Computed values

Y4Ru2Pt (space group R-3m)
functional: r²SCAN
D(E_F) with spin-orbit interaction: 0.46 per eV per atom
cohesive energy per atom with spin-orbit coupling (SOC): 5.36 eV per atom